Calculated properties

We ran r²SCAN on AgGaTe2 (I-42d) and found that its lattice thermal conductivity κ_a at 300 K from r2SCAN BTE calculations is 1.69 W/m·K, its κ_L along b at 300 K (r2SCAN, phonon BTE) is 1.69 W/m·K, its κ_ph ∥ c (300 K, BTE, r2SCAN) is 1.73 W/m·K, its mean free path above which phonons carry half of the heat at 300 K (Boltzmann transport, r²SCAN) is 70.9 nm, its isotopically pure average lattice thermal conductivity at 300 K (r2SCAN, BTE) is 1.71 W/m·K and its 4ph scattering rate Γ_4ph normalised by the total rate for heat-carrying modes at 300 K (BTE with r2SCAN force constants) is 24.0 %. Experimentally, AgGaTe2 (I-42d) has a thermal conductivity of 1 W/(m K) (chalcopyrite, 300 K).

We ran r²SCAN on rhombohedral praseodymium aluminate and found that its lattice thermal conductivity κ_a at 300 K from r2SCAN BTE calculations is 7.31 W/m·K, its κ_L along b at 300 K (r2SCAN, phonon BTE) is 7.31 W/m·K, its κ_ph ∥ c (300 K, BTE, r2SCAN) is 10.44 W/m·K, its mean free path above which phonons carry half of the heat at 300 K (Boltzmann transport, r²SCAN) is 4.4 nm, its isotopically pure average lattice thermal conductivity at 300 K (r2SCAN, BTE) is 8.36 W/m·K and its 4ph scattering rate Γ_4ph normalised by the total rate for heat-carrying modes at 300 K (BTE with r2SCAN force constants) is 9.1 %.